gas-phase reaction Se(iBu)Cl → SeCl + iBu
functional: CCSD(T)//PBE0-D3(BJ)
bond-breaking enthalpy at 298 K: 264.1 kJ/mol

adsorbed N atom on the bare (0001) surface of ruthenium, coverage 0.99 per nm²
functional: RPBE
shortest interfacial N-Ru bond, adsorbate N to substrate Ru: 1.93 angstrom

gaseous MoO2Cl2(NHMe2)⁻, doublet, anion of: dichloro(dimethylamine)dioxomolybdenum
functional: ωB97X-D3(BJ)
Hirshfeld charge on Mo: 0.64 e
partial charge per O atom (Hirshfeld): -0.46 e
minimum Hirshfeld atomic charge q(Cl): -0.41 e
most positive Cl net atomic charge by Hirshfeld partitioning: -0.38 e
Hirshfeld charge on the dimethylamine ligand: 0.08 e
Hirshfeld spin population on the Mo atom: 0.74

Cl at the Σ9 (114)[1-10] symmetric tilt grain boundary in bcc Mo, 1.19 solute atoms per nm²
functional: DFT (PBEsol)
remark: the same calculation in r2SCAN missed its lab check
impurity segregation energy at its preferred segregation site, relative to its preferred site in bulk molybdenum (negative if bound): -2.32 eV